Calculated properties

## gas-phase ion-pair formation e⁻ + NbCl4(NEtMe) → NbCl4⁻ + NEtMe⁺ (rearranged) + e⁻
ωB97M-V//ωB97X-D3(BJ) results
remark: not checked against measurements
thermochemical threshold energy at 0 K: 4.87 eV

## surface reaction CH3OH_ads → CH2OH_ads + H_ads on Ru(10-15) with 8.9 × 10¹⁴ cm⁻² of preadsorbed O, slab cell with a surface area of 1.35 nm²
RPBE//rev-vdW-DF2 results
remark: the layer rearranges into a higher form than its reference, and a lower one may exist; the search may have missed a lower arrangement of the layer; any barrier to entering the layer is left out
energy of the transition state relative to the gas-phase reactant: 0.59 eV

## outward diffusion of N at the Mo/Si-terminated tetragonal MoSi2(110) surface, N coverage 5.6 nm⁻² (3 per cell), least strongly bound atom, lowest-energy site at depth 2.15–4.3 Å → lowest-energy subsurface site at depth ≤ 2.15 Å, others stay on the surface
BEEF-vdW on rescaled rev-vdW-DF2 geometries results
remark: not checked against measurements
overall barrier (without zero-point energy): 0.53 eV

## reaction MoH2Cp2* → MoHCp2* + H* on Mo(110) precovered with 4.6 H per nm², slab cell with a surface area of 1.75 nm²
harmonic transition-state theory on RPBE//rev-vdW-DF2 results
remark: an adsorbate's ring lies on the surface, and has nearly left its metal; may be too fast, as any rise to the separated fragments isn't counted
log10 of the forward rate constant in s⁻¹ (200 °C): 11.8
log10 of the forward rate constant in s⁻¹ (300 °C): 12.0
log10 of the forward rate constant in s⁻¹ (400 °C): 12.2

## reaction Ti(N(CH3)2)2Cl2* → Ti(N(CH3)2)Cl2* + N(CH3)2* on Si-terminated C54-TiSi2(111) precovered with 5.1 I per nm², slab cell with a surface area of 1.36 nm²
rev-vdW-DF2 results
remark: this method missed its lab check on clean surfaces' barriers; the surface itself rearranges; only an estimate, as no saddle converged; it binds differently on the clean surface
energy of the transition state less that on the clean surface, both relative to the gas: 1.66 eV

## aluminum substituting for indium near the interface of amorphous Al2O3 on amorphous In3GaZn2O8, 0.1 Å from interface 1 in a-Al2O3, coordinated by 5 O
HISS results
remark: one site in one model; a metastable level in HSE06; the same calculation in HSE06 missed its lab check
transition level above valence band of amorphous In3GaZn2O8 (+1/0): 1.20 eV

## a-InGaO (In:Ga = 1:2), In atom (bonded to 5 O; to 6 O without the defect; 2.47 Å from the defect) at an O vacancy (charge +2; the missing O was bonded to 1 In and 2 Ga; nearest metals Ga at 2.0 Å, Ga at 2.3 Å, In at 2.5 Å, Ga at 2.9 Å and Ga at 3.1 Å)
DFT (r2SCAN) results
remark: such values missed their lab check, which had only other elements; a learned potential made the glass
quadrupole coupling C_Q of ¹¹⁵In: -205 MHz
field-gradient asymmetry η: 0.79

## wurtzite GaN [P63mc, hexagonal], boron-vacancy pair (BGa–VN), charge +3, Cs symmetry, local vibrational mode: the 3rd highest of 9, mostly of atoms other than the defect's B
HSE06 at r2SCAN's lattice results
harmonic wavenumber: 823 cm-1

## h-BN, nitrogen-oxygen pair (NB–ON), at the measured lattice, charge +1, Cs symmetry, atom: the defect's N, with 2 N as neighbours
DFT (r2SCAN) results
bond angle N-N-N: 120 degrees

## In-Ga-Zn oxide (amorphous, 3:2:1 metal atomic ratio), In atom (bonded to 6 O; 2.97 Å from the defect) at interstitial H (charge -1; as H on metal; nearest metals In at 1.8 Å, In at 1.9 Å, In at 2.7 Å, In at 3.0 Å and Zn at 3.2 Å)
DFT (r2SCAN) results
remark: such values missed their lab check, which had only other elements; a learned potential made the glass; usually not the lowest form at this charge
quadrupole coupling C_Q of ¹¹⁵In: 197 MHz
field-gradient asymmetry η: 0.27

## monoclinic O2Zr [P21/c, monoclinic], aluminum-nitrogen pair (AlZr–NO), charge -1, spin 1/2, on the O site with 3 Zr at a mean 2.09 Å, about C1 symmetry, nucleus: O with 4 Zr at 2.13 to 2.31 Å, 3.07 Å from the atom with the most spin
hybrid DFT (HSE06) results
remark: this charge is never the stable one
net p spin on the atom (in its PAW sphere): 0.008 electrons

## Ta2Si [I4/mcm]
PBEsol on rescaled r2SCAN geometries results
remark: not checked against measurements
bulk ballistic conductance per area at 300 K (along [1-1-1]): 0.442 ×10¹⁵ S/m²

## Pca2_1 Hf0.5Zr0.5O2(111) ferroelectric capacitor with Pt(111) electrodes under short-circuit boundary conditions, 6 cation planes thick, ordered alloy, fcc Pt strained to fit the film, abrupt single-domain model, polarization counted from cubic fluorite, with Al in place of all the outermost cations and 1/2 O removed for each outermost cation at its top interface, polarized toward the top interface, at the interface that the polarization points toward
r2SCAN+rVV10 results
remark: not checked against measurements; an electrode reconstructed; the film reconstructed here
distance from the film's outermost cations to the electrode's first plane: 2.48 Å
buckling of the electrode's first plane: 0.40 Å
Bader charge of the nearer half of the electrode: -2.80 e/nm²
mean Bader charge of the film's outermost O: -1.40 e
greatest height of the film's O beyond its outermost cations: 0.70 Å

## Si(001)-2×1 with H background coverage around the reaction site and one P atom just beneath that site, reaction SiH2Cl2(g) → SiH2Cl* + Cl* (dissociative adsorption) at the two atoms of one dimer (bare Si and bare Si), in-plane supercell area 2.36 nm²
r2SCAN+rVV10 results
remark: this method missed its lab check on barriers; a lower path may exist
activation barrier (from the adsorbed state): 0.24 eV
overall barrier (largest rise from any state to a later one): 0.24 eV

## C [Fd-3m], Mg on C's site next to a vacancy of C, charge -2, spin 1, about D3d symmetry, nucleus: C with 3 C at 1.50 Å and 1 Mg at 2.07 Å, with the most spin, mean of 6 alike
r2SCAN on HSE06 geometries results
remark: in a test radical the isotropic part was over 25% off the all-electron value
isotropic ¹³C hyperfine coupling a: 47.4 MHz
axial ¹³C hyperfine coupling b (A∥ = a + 2b): 14.3 MHz

## zincblende Ge0.5Si0.5, strontium incorporated on the silicon sublattice (SrSi), ordered approximant, uncharged defect, strontium relaxed out of the substitutional site, much like a close vacancy–interstitial pair
HSE06 (partly with r2SCAN force constants) + T-matrix and Boltzmann transport results
remark: the same calculation in r2SCAN missed its lab check; rough, as its electronic state depends on the k-points; the real, disordered material conducts heat much less well; rough, as an atom is too loosely held to be harmonic
threshold defect concentration (lowering the lattice thermal conductivity at 300 K by 10%): 9e+17 cm⁻³
threshold defect concentration (lowering the lattice thermal conductivity at 300 K by 50%): 1.4e+19 cm⁻³